| formula | case | method | remark | result |
|---|---|---|---|---|
| Zr_i (intralayer) in free-standing monolayer 1T-ZrSe2 | - | HSE06 | the same atoms are lower as another defect; a carrier spreads over the cell; such sites, shapes and spins missed their lab check | N_↑ − N_↓ (q = +1) 1 μB |
| a-SiO2 with a surface OH coverage of 4.1 per nm² | reaction O-H* + Ta(NtBu)(NMe2)3 → O-Ta(NtBu)(NMe2)2* + HNMe2 (Ta(NtBu)(NMe2)3 = (tert-butylimido)tris(dimethylamido)tantalum), 1.45 nm² supercell, gas pressure 10 Pa | transition-state theory on rev-vdW-DF2//r²SCAN+rVV10 | not checked against measurements; one patch of a glass that a learned potential made; the slab has a lower form | E_a for desorption of the gaseous product (Arrhenius, 250 °C) 0.54 eV; decadic logarithm of the rate constant for release of the gaseous product from the surface in s⁻¹ at 250 °C 13.0 |
| the aqueous cleavage of the Si-O bond of Si(OH)3-OSi(OH)3 (a cluster model of SiO2) by water | 2 further explicit waters, in pure water, associative path | PBE0-D3(BJ)/SMD//B3LYP-D4 | this method missed its lab check | Gibbs free energy of the reactant complex relative to the separated reactants at 25 °C -5.8 kJ/mol; ΔG of the first intermediate (adduct) vs. separated reactants at 25 °C 55.9 kJ/mol; ΔG of the second intermediate vs. separated reactants (adduct, 25 °C) 82.5 kJ/mol; ΔG‡ for Si-O cleavage with H transfer via TS3 measured from the separated reactants at 25 °C 84.6 kJ/mol; G_rel of the product complex (25 °C, reference: infinitely separated reactants) 12.3 kJ/mol |
| wz-AlN:Mg,Ge with 16.7% Mg and 16.7% Ge as percentages of all cation sites | 0 GPa, Al32Mg8Ge8N48 quasirandom supercell, single configuration, one polar domain | r2SCAN | not checked against measurements | elastic stiffness constant C11 358 GPa; elastic stiffness constant C12 125 GPa; elastic stiffness constant C13 97 GPa; elastic stiffness constant C33 343 GPa; elastic stiffness constant C44 107 GPa |